* (100)-oriented RhCa$_3$ surface [Pnma], 7.6 Å thick: PBEsol electron work function 2.70 eV
* (110)-oriented ordered Sr$_{0.8}$Ca$_{0.2}$O surface [I4/m], 11.3 Å thick: r²SCAN+D4 E$_{vac}$ − E$_{CBM}$ 0.83 eV
* Rb$_2$GeCl$_4$Br$_2$ [I4/mmm]: DD-r²SCANH calculated occupied-unoccupied gap 4.181 eV
* Zn$_9$Ti$_2$La [R$\bar{3}$m]: r²SCAN unit cell dimension a 5.196 Å, unit-cell edge length c 24.98 Å
* Sn2Si6C7Ge [R3m], neutral Ge-on-C antisite (site 7 of 7), 48-atom cell, from the pure elements: HSE06 (remark: doubtful: it includes the strain energy of another functional's geometry) formation enthalpy 1.45 eV
* GaIn$_6$NAs$_6$ [P1], neutral As-on-In antisite defect (AsIn) (site 3 of 6), 42-atom simulation cell: PBEsol mean radial displacement of the defect's first coordination shell (positive outward) -0.036 Å, largest displacement magnitude among host-lattice atoms 0.069 Å
* Hg$_2$MgTe$_3$ [P3m1], neutral Mg monovacancy (VMg) (site 1 of 2), 48-atom simulation cell: B3LYP calculated occupied-unoccupied gap 0.000 eV
* Ti3SnO8 [P2]: DSH calculated band gap 4.83 eV